First-principles data

Cs2MgMnCl6 (I4/mmm), Te substituting for Cl, 1 in 18 | AM05 (remark: doubtful: the moment doesn't fit the electron count, so bands are partly filled on this k-mesh) | total spin magnetic moment of the cell 15.33 Bohr magnetons | maximum atom-resolved spin moment 4.601 Bohr magnetons
Mg-Y-Pd compound MgYPd2 (P4/mmm) | SCAN | DOS within ~0.4 eV of E_F 0.384 states/eV per atom
A15 Cr3Ir, tin on the iridium site, 1 in 8 | r²SCAN+rVV10+SOC | DOS within ~0.4 eV of E_F 1.180 states/eV per atom
Ga5Al3P8 (gallium aluminum phosphide) (Cm), neutral gallium vacancy (site 1 of 5), 32-atom cell, from the pure elements | HSE06 (remark: doubtful: it includes the strain energy of another functional's geometry) | energy of formation 5.16 eV
CaPdAlSi2 (calcium palladium aluminum silicide) (I-4m2), neutral silicon vacancy, 45-atom cell | SCAN+rVV10 | DOS within ~0.4 eV of E_F 0.238 states/eV per atom
Hf-Co-Zn compound HfCo6Zn5, (010) surface slab, about 12 Å thick ({110} on the underlying cubic axes) | r2SCAN | calculated VBM–CBM gap 0.00 eV
BaZnTiSe4, (100) film, about 12 Å thick (on the ordered crystal's own axes), with S for the outermost Se | PBEsol | E_vac − E_CBM 4.03 eV
Cs2RbTiF6 (I4/m), S substituting for F (6-fold site), 1 in 18 | r2SCAN | a 6.578 Å | unit-cell edge length c 9.705 Å | average nearest-neighbor distance at the doped site 2.261 Å | change in average atomic volume 4.956 %
Mg-Pd-In compound Mg5Pd4In4 (P-1), neutral palladium vacancy, 26-atom cell, from the pure elements | PET-OMAD-S (machine-learned potential) (remark: doubtful: it relaxed to a cell whose proportions differ from the given one's by over 8%) | energy of formation 1.37 eV
MgPt5As (magnesium platinum arsenide) (P4/mmm), cadmium on the magnesium site, 1 in 4 | rSCAN (remark: doubtful: it includes the strain energy of another functional's geometry) | substitution energy 1.74 eV
Ca-Sc-Au-Al compound CaScAu4Al2 (R-3m), tin on the aluminum site, 1 in 8 | r2SCAN | a 4.563 Å | unit-cell edge length c 25.88 Å | average distance from the dopant site to its 6 nearest neighbors 2.901 Å | change in average atomic volume 1.031 %
Zr2W2C3 (zirconium tungsten carbide) (R-3m), iron on the tungsten site, 1 in 8 | PBEsol+DMFT | long-time d-shell moment in the paramagnet (maximum over sites) 1.144 Bohr magnetons | maximum equal-time d-shell moment 2.071 Bohr magnetons